Task: estimate the r²SCAN with HSE06 band edges result for P on Al's site in In3AlP4 [P-43m] (in the growth that favours it most).
Answer: formation energy with Fermi level in mid gap 1.78 eV